First-principles data

We ran transition-state theory on rev-vdW-DF2//r2SCAN+rVV10 on the reaction OH* + AcOH → OAc* + H2O (AcOH = acetic acid) on OH/NH-covered β-Si3N4(0001), with 6.0 OH nm⁻² and 6.0 NH nm⁻² (supercell area 1.50 nm², p_gas = 10 Pa) (remark: this method missed its lab check on sticking probabilities; the slab has a lower form) and found that its Arrhenius parameter Ea for the rate constant from the adsorbed state at 250 °C is 1.59 eV, its log10 of the forward rate constant from the adsorbed state (s⁻¹) at 250 °C is -3.8, its log10 of the back-reaction rate constant in s⁻¹ at 250 °C is 1.8 and its log10 of the reaction probability per impingement at T = 250 °C is -14.5.
We ran r2SCAN+rVV10 on Cr(CO)6 on H-terminated Si0.5Ge0.5(100)-(2×1), with one H per dimer atom (coverage 0.82 × 10¹⁴ cm⁻², molecular state) (remark: one random arrangement of the alloy) and found that its minimum non-bonding separation of adsorbate C from surface H is 2.76 Å.
When a single Ru-for-Si substitution in the terminating Co/Si plane of CoSi(100) is calculated with RPBE on rescaled rev-vdW-DF2 geometries (remark: the same calculation in rev-vdW-DF2 missed its lab check on pure metals; the clean slab may be magnetic), the Ru-for-Si substitution energy vs. solid ruthenium and silicon is 2.09 eV.
We ran DFT-r2SCAN on O at the Σ3 (112)[1-10] symmetric tilt grain boundary in fcc Ir (substituting on the most open Ir site, one solute atom per 0.72 nm²) (remark: this method missed its lab check) and found that its solute segregation energy, referenced to a substitutional site in bulk Ir (negative values favour segregation) is -0.52 eV.
When an O atom (bonded to 3 In; to 3 In and 1 Zn without the defect; 2.25 Å from the defect) at an O vacancy (charge +2; the missing O was bonded to 4 In; nearest metals In at 1.7 Å, In at 2.1 Å, In at 2.3 Å, In at 2.5 Å and Zn at 3.2 Å) in non-crystalline In–Ga–Zn oxide with [In]:[Ga]:[Zn] = 5:1:6 is calculated with LAK on r2SCAN geometries (remark: such values missed their lab check; a learned potential made the glass; includes a lasting rearrangement of the glass), the C_Q(¹⁷O) is 4.24 MHz.
We ran DFT-r2SCAN on a manganese dopant on a gallium site in alpha-gallium nitride and found that its number of singly occupied orbitals in the +2 charge state is 2, its number of singly occupied orbitals in the +1 charge state is 3, its number of singly occupied orbitals in the 0 charge state is 4, its number of singly occupied orbitals in the -1 charge state is 5, its local magnetic moment on the Mn atom in charge state +2, within its PAW sphere is 1.98 μ_B and its local magnetic moment on the Mn atom in charge state +1, within its PAW sphere is 2.86 μ_B.
We ran r2SCAN+rVV10 on P21/c ZrO2 co-doped with 6.25% Al and 3.12% Ce on the cation sublattice, charge-compensated by vacancies on 1.56% of O sites (zero pressure, one Zr29Al2CeO63 SQS) and found that its O effective coordination number is 3.3 and its average length of bonds to O is 2.125 Å.
We ran DFT-PBEsol on off-center O on the Si site in titanium disilicide (Cmcm, orthorhombic) (4c Si position, closest atom Si at 2.38 Å) (remark: not checked against measurements) and found that its ΔEf relative to the most stable O site (Ti-rich limit set by E_f = 0 for a native defect) is 0.00 eV, its ΔEf relative to the most stable O site (Si-rich limit set by E_f = 0 for a native defect) is 1.38 eV and its formation energy above that of the most favorable O site, for chemical potentials at the middle of their allowed range is 0.00 eV.
When the gas-phase reaction [WF5]2 → 2 WF5 is calculated with a collision-limit estimate on ωB97M(2)//PBE0-D3(BJ) (remark: not checked against measurements; a ground state's spin is unsure), the common logarithm of an upper bound on the high-pressure-limit rate constant in s⁻¹ at 200 °C is 3.3, the common logarithm of an upper bound on the high-pressure-limit rate constant in s⁻¹ at 300 °C is 6.2 and the common logarithm of an upper bound on the high-pressure-limit rate constant in s⁻¹ at 400 °C is 8.2.
We ran DFT-PBEsol on Al/Ta-codoped Hf0.5Zr0.5O2 in the antipolar Pbca phase, 3.12 cation% Al and 3.12 cation% Ta (zero pressure, one Hf15Zr15AlTaO64 SQS) (remark: not checked against measurements) and found that its shortest pseudocubic lattice parameter is 4.994 Å, its intermediate edge length of the pseudocubic cell is 5.046 Å and its longest pseudocubic lattice constant is 5.214 Å.
When the gas-phase dissociative electron attachment e⁻ + InH3(NMe3) → InH3⁻ + NMe3 is calculated with B2GP-PLYP-D3(BJ)//ωB97X-D3(BJ) (remark: not checked against measurements), the thermodynamic threshold energy at 0 K is 0.52 eV.
When a Zn atom (bonded to 4 O at 1.88 to 2.20 Å) in amorphous InGaZnO4 (a-InGaZnO4) (melt-quench model no. 5, without defects) is calculated with HSE06 on r2SCAN geometries (remark: such values missed their lab check; a learned potential made the glass), the ⁶⁷Zn NMR quadrupolar coupling parameter C_Q is 33.7 MHz.
We ran harmonic transition-state theory on RPBE//rev-vdW-DF2 on SiF3N(CH3)2(a) → N(CH3)2(a) + SiF3(a) at the Si-terminated WSi2(112) surface, tetragonal polymorph and found that its log10 of the reverse rate constant in s⁻¹ at 300 °C, per site at unit coverages is -5.9 and its log10 of the reactive sticking probability at 300 °C is -15.2.
When intact adsorbed MoF6 on (2×2)-O/Ru(0001) (0.25 ML, hcp hollow) (surface coverage 0.99 nm⁻²) is calculated with r2SCAN on r2SCAN+rVV10 geometries (remark: partly dissociated, with a bond stretched by over 18%), the work function with the adsorbate present is 6.47 eV.
When a complex of a magnesium dopant on a zinc site and a vacancy on the zinc sublattice in zincite (zinc oxide) (charge +1, spin 3/2, about Cs symmetry, nucleus: Zn with 4 O at 1.94 to 2.00 Å, 2.0 Å from the atom with the most spin, mean of 2 alike, the higher in isotropic coupling's size of 2 such) is calculated with PBEsol on HSE06 geometries, the zinc-67 nuclear quadrupole coupling constant (NQCC) is 10.7 MHz and the net unpaired spin inside the atomic Voronoi polyhedron is 0.018 electrons.
When a surface Si atom (bonded to F and 2 O, and to O of the adsorbate; 1.2 Å below the adsorbate-free surface's top heavy atom) beside reacted butanal (inserted into a surface Si-O bond) on amorphous SiO2 with 4.1 F per nm² (coverage 0.69 per nm²) is calculated with PBEsol ΔSCF on r2SCAN+rVV10 geometries (remark: its lab check passed, but had no case like this; one small patch, and a learned potential made the glass; the surface is metastable, as it has a lower form; other products may be lower), the BE(Si 2p3/2) relative to E_vac of the surface prior to adsorption (single-line experimental calibration) is 109.16 eV and the binding energy offset of the silicon 2p3/2 photoemission peak from the substrate's own peak is -0.09 eV.